Calculations on MnAs4 in C2/m with r2SCAN yield a Vzz(Mn) of 2.18 ×10²¹ V/m², an asymmetry parameter of the electric field gradient at Mn of 0.76, an absolute value of eQV_zz/h at the manganese nucleus of 17.4 MHz and a highest zero-field quadrupole resonance frequency of the Mn nuclei of 4.79 MHz.
With r2SCAN+rVV10, we obtain for Tb7RhI12 in R-3 a G of 13.6 GPa, a modulus of elasticity in tension of 33.2 GPa, a Poisson's ratio of 0.22, a crystal density of 6.16 g/cc, a B of 19.0 GPa and a universal anisotropy index A^U of 0.43.
Calculations on NiPtZr2 in P21/m with r2SCAN yield an elastic stiffness C46 of 1.1 GPa.
Calculations on ErPdSn in P-62m with r2SCAN yield a bulk modulus B0 of 107 GPa.
Calculations on Cu3F12NpTl2 in R-3m with r2SCAN+U+rVV10 yield a ΔE_hull of 84 meV atom⁻¹, a crystal density of 5.89 g/cc and a SOC-corrected formation energy of -2.398 eV/atom.
Calculations on Sr2Ga2S5 in Pbca with r2SCAN yield an average Bader volume per Sr atom of 19.2 Å3, an average Bader volume per Ga atom of 12.3 Å3 and an average Bader volume per S atom of 29.9 Å3.
With r2SCAN+rVV10, we obtain for As2BiSb in Pm a ΔEf of -0.02 eV/atom.
With r2SCAN+rVV10 shifted to the HSE06 gap, we obtain for KSTl in P21/m a calculated excess of the optical onset over the energy gap of 0.26 eV, an absorption threshold for vertical transitions at α = 10 μm⁻¹ of 3.05 eV, an optical absorption coefficient for vertical transitions at a wavelength of 589 nm of 0.00 per μm and an ideal solar cell efficiency for a 0.5 μm thick absorber with direct absorption only of 11.6 %.